Calculated properties

According to MACE-MPA-0 (machine-learned potential), the (11-20) face of trigonal CoAg2Cu3 (P-3m1) (8.0 Å film) has a surface energy of 0.99 J/m².